First-principles data

Q: What does ωB97M-V//ωB97X-D3(BJ) give for the Cl-loss channel forming MoBr2⁻ in DEA to gaseous MoClBr2 (remark: not checked against measurements)?
A: The thermodynamic threshold energy at 0 K is 1.30 eV.